According to r²SCAN, Co occupying Al sites at the coincidence-lattice interface of RuAl(110) against Si-terminated SiC(111) of the 3C polytype (substituting for Al 1.4 Å from the interface plane, one solute atom per 1.64 nm², matched at 13:20 surface cells, rotated by 16.1°, SiC strained by 0.8% and -1.3%) (remark: not checked against measurements; an idealized interface, with no sites tried inside the SiC) has an energy change on moving the solute from a substitutional site in bulk RuAl to the segregation site of -0.56 eV.